Computed values

Formula; Symmetry; Case; Method; Result
CdSnO3; R32; (11-20) plane strained biaxially by +2%; PBE+D3; volume 13.7 Å³/atom
NiCuAl2; P4/mmm; -; PBE; formation energy -0.45 eV/atom
Mg2SSe; R-3m; -1.2% biaxial strain in the (11-20) plane; HSE06@PBE; calculated smallest direct gap 3.808 eV
ordered Sn0.5Ge1.5SiN4; Pm; (010) plane strained biaxially by +1%; HSE06@PBE; calculated band gap 3.12 eV
Sc2LuAlO6; P-6m2; +1.5% uniaxial strain along [0001]; r²SCAN; calculated smallest direct gap 4.121 eV
ReSSe; R3m; -; LDA; volume 17.7 Å³/atom
SnSi2; Cm; -; PBEsol; "lattice constant a 15.19 Å; lattice constant b 4.086 Å; lattice constant c 9.785 Å; density 3.979 g/cm³; mean distance to the nearest neighbour 2.431 Å; β of the conventional cell 106.0 °"
Hg6SSe5; R3; -; Stillinger-Weber (force field); "shear modulus (Hill average) 19.62 GPa; Young's modulus (Hill average) 52.50 GPa; elastic constant C11 81.74 GPa; elastic constant C12 42.27 GPa; elastic constant C13 38.26 GPa; elastic constant C33 85.70 GPa"